Calculated properties

- cubic ordered In$_{0.125}$Ga$_{0.875}$As in F$\bar{4}$3m, neutral arsenic-site vacancy, site 16e at 0.13 0.13 0.13, As-rich: r2SCAN unrelaxed E$_{form}$ 3.62 eV, total moment difference (final − initial) 0.9 Bohr magnetons
- Nb2P4O15 in P21, C on O's site, site 2a at 0.48 0.77 0.72: DD-RSH-CAM transition level ε(+1/+2) measured from the VBM 3.81 eV, transition level ε(+1/+2) measured down from the CBM 4.09 eV, transition level ε(0/+1) measured from the VBM 5.21 eV, transition level ε(0/+1) measured down from the CBM 2.69 eV
- RuB2 in Pmmn, (001) surface, ending in Ru over 2 B: r2SCAN WF 3.52 eV
- triclinic C$_{7}$H$_{12}$Li$_{2}$O$_{11}$S in P$\bar{1}$, (1$\bar{1}$0) facet, outermost layer O, subsurface H, from the bulk band edges: HSE06 electron affinity 2.72 eV
- rhombohedral Ga$_{2}$MgSe$_{2}$S$_{2}$ in R$\bar{3}$m, nitrogen incorporated on the selenium sublattice, in the growth that favours it most: r2SCAN+rVV10 with HSE06 band edges formation energy (charge +1, Fermi level at VBM) 2.13 eV, formation energy (charge 0, Fermi level at VBM) 2.56 eV, formation energy (charge -1, Fermi level at VBM) 3.18 eV
- Zn2SnSe4 in I-4, Sn on Zn's site, site 2c at 0 0.5 0.25: DD-RSH-CAM (remark: further charges may be stable) transition level ε(+1/+2) measured from the VBM 1.46 eV, transition level ε(+1/+2) measured down from the CBM 0.68 eV, transition level ε(0/+1) measured from the VBM 1.54 eV, transition level ε(0/+1) measured down from the CBM 0.60 eV
- hexagonal Hf$_{5}$Ge$_{3}$ in P6$_{3}$/mcm, (10$\bar{1}$1) facet, outermost layer 2 Hf, subsurface Ge: r2SCAN WF 3.52 eV
- Hf$_{0.5}$Sc$_{0.5}$B$_{2}$ in P6/mmm, random solid solution: r2SCAN average first-neighbour Hf–B interatomic distance 2.52 Å, average first-neighbour Sc–B interatomic distance 2.52 Å
- monoclinic VAlGa$_{2}$O$_{6}$ in C2/c, (001) facet, outermost layer O, subsurface 2 O, from the bulk band edges: HSE06 electron affinity 3.47 eV
- cubic TiMnSr$_{2}$O$_{6}$ in Fm$\bar{3}$m, (110) facet, outermost layer half a plane of O, subsurface Sr$_{2}$MnTiO$_{2}$, from the bulk band edges: r2SCAN+U electron affinity 4.87 eV
- orthorhombic disilicon dinitride oxide in Cmc2$_{1}$, hydrogen incorporated on the nitrogen sublattice, in the growth that favours it most: r2SCAN with HSE06 band edges (remark: further charges may be stable) E$_{form}$ (E$_{F}$ at midgap) 3.57 eV
- trigonal Ca$_{2}$BaP$_{2}$ in P$\bar{3}$m1, (10$\bar{1}$0) facet, outermost layer half a plane of Ba, subsurface CaP: r2SCAN+rVV10 filled surface-state position with respect to the VB maximum 0.23 eV, directionally averaged tensile surface stress -0.1 N/m
- orthorhombic IrNbSi in Pnma, (210) facet, outermost layer Si, subsurface Nb: r2SCAN directionally averaged tensile surface stress 3.5 N/m
- zinc-blende gallium monoarsenide in F$\bar{4}$3m, carbon incorporated on the arsenic sublattice paired with copper incorporated on the gallium sublattice: r2SCAN relative energy of the most stable configuration found at 4.7 Å separation (q = -3, closest pair set to zero) -0.33 eV
- tetragonal erbium(III) phosphate in I4$_{1}$/amd, magnesium incorporated on the erbium sublattice, in the growth that favours it most: r2SCAN with HSE06 band edges (remark: further charges may be stable) formation energy (charge 0, Fermi level at VBM) 2.09 eV, formation energy (charge -1, Fermi level at VBM) 3.41 eV
- MgIn8 in I4/mmm, (110) surface, ending in 3 In over MgIn2: r2SCAN change in distance of the outermost In atoms from the slab midplane on relaxation 0.06 Å
- monoclinic indium gallium zinc oxide in P2/m, hafnium incorporated on the indium sublattice paired with an indium-site vacancy, an ordered alloy: r2SCAN (remark: the host may rearrange around Hf_In–v_In(+1); Hf_In–v_In can rearrange into a lower defect; the host may rearrange around v_In(0)) pair binding energy (Hf$_{In}^{•}$ + V$_{In}^{×}$ → (Hf$_{In}$-V$_{In}$)$^{•}$, energy released on pairing) 0.66 eV
- bixbyite diindium trioxide in Ia$\bar{3}$, carbon incorporated on the oxygen sublattice paired with zirconium incorporated on the indium sublattice: HSE06 (remark: C_O–Zr_In(+7) may not be converged) metastable transition level ε(+6/+7) measured from the VBM 1.26 eV, metastable transition level ε(+6/+7) measured down from the CBM 1.34 eV
- monoclinic BiAgSrSe$_{3}$ in P2$_{1}$/m, (100) facet, outermost layer Ag, subsurface Se: r2SCAN+rVV10 directionally averaged tensile surface stress 0.5 N/m
- monoclinic Ca$_{3}$Si$_{8}$P$_{14}$ in P2$_{1}$/c, (100) facet, outermost layer P, subsurface P, P and 2 Si, from the bulk band edges: r2SCAN ionization potential 5.24 eV
- Al2(CN2)3 in R-3c, interstitial H: HSE06 transition level ε(-1/+1) measured from the VBM 2.62 eV, transition level ε(-1/+1) measured down from the CBM 1.55 eV
- Gd2GeAt2 in P-3m1: r2SCAN+rVV10 net spin moment 0.00 Bohr magnetons per atom
- orthorhombic Ga$_{2}$BaO$_{3}$S in Imm2, (010) facet, outermost layer 2 O, subsurface 2 Ga, from the bulk band edges: HSE06 electron affinity 3.25 eV
- monoclinic Y$_{7}$LaO$_{12}$ in C2/c, antisite yttrium on the lanthanum sublattice, in the growth that favours it most: r2SCAN with HSE06 band edges (remark: Its formation energy is below zero at every Fermi level, so either the crystal takes up this defect in bulk, or a competing phase that would limit it isn't listed) E$_{form}$ (E$_{F}$ at midgap) -0.21 eV